HISS gives Au3Nb [P4/mmm] a Debye temperature (elastic) of 223.7 K.